crystal, space group, method, DOS within ~0.2 eV of EF [states/eV per atom]
orthorhombic intermetallic MgNiCu, "Imma, orthorhombic", TM, 0.566